First-principles data

With r²SCAN+rVV10, we obtain for a surface O atom (bonded to 3 Hf, and to Zr of the adsorbate; 1.4 Å below the adsorbate-free surface's top heavy atom) beside the adsorbed product of the step O-H* + O-Zr(C5H5)(NMe2)2* → (O)2Zr(C5H5)(NMe2)* + HNMe2 (earlier: ZrCp(NMe2)3 binds at O-H and loses NMe2 as HNMe2) on hydroxylated m-HfO2(-111) with terminal and bridging OH coverages of 2.3 and 2.3 nm⁻² (coverage 0.76 per nm²) (remark: the product may have lower forms) a shortest O-Hf bond distance of 2.09 Å, a largest bond length d(O–Hf) of 2.28 Å and a surface–adsorbate O–Zr bond length of 2.61 Å.